Calculated properties

## MgInF₃ (Pm3̄m, #221)
hybrid DFT (HSE06) results
remark: or more
HSE06 minimum direct VB1–VB2 splitting near the VBM: 3.00 eV